Simulation summary

According to r²SCAN ΔSCF, an In atom (neighbours O at 2.05, 2.12, 2.14 and 2.26 Å; H at 1.85 Å; nearest metal Zn at 3.09 Å; 1.85 Å from the defect) at an O vacancy holding one H (charge -1; as H on metal; the missing O was bonded to 2 In and 1 Ga; nearest metals Ga at 1.9 Å, In at 2.0 Å, In at 2.2 Å, Zn at 3.3 Å and Zn at 3.4 Å) in amorphous InGaZnO4 with a low mass density of 4.75 g cm⁻³ (remark: not checked against measurements; a learned potential made the glass; the structure isn't a minimum in HSE06; metals trap two of the electrons, and in HSE06 such forms are almost never as stable as charge +1; without the cell's charged background, about 0.2 eV higher per unit of positive charge) has an In 3d core-level binding energy shift relative to the In average in the defect-free film of 0.29 eV.